We ran r2SCAN+rVV10 on an As2Te3 (001)/MoO3 (100) stack and found that its work of interfacial separation is 0.324 J m-2, its d_min (film–substrate) is 2.78 Å and its interface dipole (ID) is -2.02 eV.